DFT results

Q: What does r2SCAN+rVV10 give for a Mo atom (bonded to 2 O and 2 Cl, and to O of the surface) of intact adsorbed MoO2Cl2 on bare (111) surface of cubic bixbyite In$_{2}$O$_{3}$ (at a coverage of 0.56/nm²) (remark: at best metastable, as a reacted form is lower)?
A: The smallest bond length d(Mo–O) is 1.67 Å, the largest bond length d(Mo–O) is 1.74 Å, the smallest bond length d(Mo–Cl) is 2.29 Å, the largest bond length d(Mo–Cl) is 2.54 Å, the Mo–O bond length to the surface is 1.99 Å and the height relative to the topmost heavy atom of the surface before adsorption is 1.6 Å.